crystal	symmetry	theory	remark	ΔH_f [eV per atom]
Al1 La2 O6 Y1	R3̄, no. 148	OFR2	-	-3.46
As1 K1 Zn1	P4/nmm, no. 129	PET-MAD-S 1.6 (machine-learned potential)	-	-0.58
As1 Au1 K1 Rb1	P2₁/m, no. 11	r2SCAN meta-GGA	-	-0.62
RhPt3	Pmmm	HSE06 hybrid DFT	doubtful: it includes the strain energy of another functional's geometry	0.00
Au1 La1 Y4	P4/mmm, no. 123	SevenNet-0 (machine-learned potential)	-	-0.30
Cu2 Ga2 S5	P3̄m1, no. 164	r2SCAN+rVV10	-	-0.58
C1 Ga2 Ru2 Y1	P4/mmm, no. 123	DFT-LDA	doubtful: it includes the strain energy of another functional's geometry	-0.44
Ba4 Zn1	I4/m, no. 87	r2SCAN meta-GGA	-	-0.08